First-principles data

Crystal, System, Theory, Remark, Result
free-standing (010) slab of antipolar orthorhombic (Pbca) HfO₂ with 2 cation layers, "pristine surface, indexed using lattice parameters 10.0, 5.2 and 5.0 Å", r2SCAN+rVV10, "not checked against measurements; the film left that phase as it relaxed, and what it became depends on the search", cation Bader charge averaged over cation layer 1 on both sides (layer 1 = outermost) 2.56 e
a free-standing (100) film of 6 cation layers cut from antipolar orthorhombic (Pbca) Hf0.5Zr0.5O2, "indexed on a 10.0 × 5.2 × 5.1 Å cell, Hf and Zr in alternate planes, at +1.5% biaxial strain, bare", r2SCAN+rVV10, not checked against measurements, cation Bader charge averaged over cation layer 1 on both sides (layer 1 = outermost) 2.58 e; cation Bader charge averaged over cation layer 2 on both sides (layer 1 = outermost) 2.66 e; cation Bader charge averaged over cation layer 3 on both sides (layer 1 = outermost) 2.67 e
a free-standing (111) film of 5 cation layers cut from monoclinic (P21/c) ZrO2, with 1 HF taken up on each face per 49 Å² cell, r2SCAN+rVV10, not checked against measurements, cation Bader charge averaged over cation layer 1 on both sides (layer 1 = outermost) 2.66 e; cation Bader charge averaged over cation layer 2 on both sides (layer 1 = outermost) 2.67 e; cation Bader charge averaged over cation layer 3 on both sides (layer 1 = outermost) 2.67 e